When tetragonal Na2Sr2OTe2 in I4/mmm, #139 is calculated with r2SCAN+rVV10, the E_f is -1.9 eV atom⁻¹. When triclinic Li9Fe5O14 in P-1, #2 is calculated with r2SCAN+U, the computed energy gap is 0.6 eV. We ran r2SCANh on LuHfSbO6 in P321 and found that its mean atomic volume is 12 Å3/atom. When orthorhombic lithium metaarsenate in Pnna, #52 is calculated with an optimally tuned hybrid with spin-orbit coupling, the computed energy gap is 5.7 eV. When monoclinic octaiodotrisilane in C2, #5 is calculated with rev-vdW-DF2, the density is 4.25 g/cm³ and the energy relative to competing phases is 168 meV atom⁻¹. We ran DFT (PBE) on trigonal SrCa2Br6 in P-31m, #162 and found that its E_f is -2.1 eV atom⁻¹. When tetragonal Ba3Os2O7 in I4/mmm, #139 is calculated with r2SCAN+rVV10, the E_f is -2.2 eV atom⁻¹. We ran HISS on MgFe(OH)4 in P-3m1 and found that its computed HISS band gap is 4.39 eV and its computed E_g^dir − E_g (HISS) is 0.31 eV. When antiperovskite tetramanganese nitride is calculated with DFT (r2SCAN), the E_f is -0.3 eV atom⁻¹. When it is measured, the formation enthalpy is -130.5 kJ/mol (298 K, nonstoichiometric compound). When cubic TaVW2 in F-43m, #216 is calculated with DFT (r2SCAN), the incompressibility is 257 GPa. When orthorhombic YPdGa2 in Cmcm, #63 is calculated with DFT (PBE), the mean atomic volume is 19 Å3/atom. When triclinic La4Fe3O12 in P-1, #2 is calculated with r2SCAN+U, the density is 6.37 g/cm³ and the energy relative to competing phases is 50 meV atom⁻¹. We ran r2SCAN+D4 on tetragonal bismuth nitride in P4/nmm, #129 and found that its mean atomic volume is 20 Å3/atom. We ran HSE06+D3 on spinel Lu2CdSe4 and found that its computed direct band gap is 1.49 eV, its density is 6.90 g/cm³ and its energy relative to competing phases is -5 meV atom⁻¹. In experiments on it, the density is 6.7 g/cm³ (spinel). We ran DFT (r2SCAN) on La2SbAsTe in P4/nmm and found that its mean atomic volume is 32 Å3/atom. When orthorhombic NaAlGeO4 in Pmc21, #26 is calculated with DFT (r2SCAN), the mean atomic volume is 9 Å3/atom.